Simulation summary

DFT-HSE06 run on Ga2AgPt2 (space group P-3m1) finished: electronic density of states near the Fermi level (within about 0.2 eV) = 0.291 states/eV per atom, polycrystalline shear modulus in the Voigt-Reuss-Hill approximation = 14.49 GPa, VRH-averaged elastic modulus E = 42.02 GPa, second-order elastic constant C11 = 166.0 GPa, second-order elastic constant C12 = 128.8 GPa, second-order elastic constant C13 = 119.4 GPa
r2SCAN+D3(BJ) run on Hf4ZrS9Te (space group P3m1), +1.5% uniaxial strain along [11-20] finished: unit-cell parameter a = 3.672 Å, cell parameter along the c axis = 29.81 Å, ρ_calc = 5.776 g/cc, average nearest-neighbour interatomic distance = 2.563 Å, shortest bond length from Te to its first coordination sphere = 2.859 Å, first-shell Te bond distance (max.) = 2.873 Å
DFT-HSE06 run on CdMg3Au2Pd6 (space group I4mm) finished: E_form = -0.63 eV atom⁻¹
PET-OMat-S (machine-learned potential) run on CuRhTa2 (space group P4/mmm) finished: second-order elastic constant C44 = 100.8 GPa, Voigt-Reuss-Hill Poisson ratio ν_VRH = 0.366, polycrystalline longitudinal elastic wave velocity vl = 4.329 km/s, aggregate shear-wave velocity VS = 1.991 km/s, θD from elastic constants = 267.8 K
DFT-r2SCAN run on HgZnSe2 (space group I-42d) finished: E_form = -0.54 eV atom⁻¹
DFT-PBEsol run on Hf2N2Se (space group P63/mmc), +0.75% biaxial strain in the (0001) plane finished: volume = 14.8 Å³ per atom
DFT-PBEsol run on ZnAu2SiSe2S2 (space group C2) finished: volume = 21.5 Å³ per atom
DFT-r2SCAN run on NiPt2Fe (space group P4/mmm) (remark: without LO-TO splitting) finished: highest-frequency Γ mode without LO–TO splitting = 230 cm-1
DFT-r2SCAN run on VTiZr2N4 (space group P3m1), on the lattice of Zr2TiNbN4 (remark: doubtful) finished: electrical resistivity at 300 K = 154.2 micro-ohm cm
DFT (LDA) run on Ti2Mn2Ru (space group R-3m) finished: net spin moment = 0.79 μ_B/atom
DFT-PBEsol run on Ge2CSi5 (space group I-4) finished: highest Gamma-point phonon wavenumber of the calculated cell = 691.5 cm-1, alloy formation enthalpy from the I-42m parent compounds Ge3Si5 and C3Si5 = 50.69 meV per atom
SevenNet-l3i5 (machine-learned potential) run on BeRb4As2 (space group R-3m) finished: volume = 40.7 Å³ per atom
DFT-r2SCAN run on CrVZr2Ge2 (space group Immm) (remark: doubtful: the cells may be in different spin or electronic states, so their differences needn't come from the stated change) finished: ρ_calc = 6.930 g/cc, average nearest-neighbour interatomic distance = 2.675 Å, mean nearest-neighbour (NN) distance of vanadium for a coordination number of 8 = 2.667 Å, mean nearest-neighbour (NN) distance of chromium for a coordination number of 8 = 2.646 Å
DFT-PBEsol run on MoNb2TaP4 (space group P3m1) finished: compression modulus = 212 GPa
DFT (LDA) run on MoSi (space group Pm-3m) finished: electronic density of states near the Fermi level (within about 0.2 eV) = 1.094 states/eV per atom, Fermi velocity averaged over the Fermi surface = 4.772 10⁵ m/s
DFT-r2SCAN run on Al3GaBP5 (space group R3m) finished: lowest ω_opt(Γ) (< 0 if imaginary) = 70.65 cm-1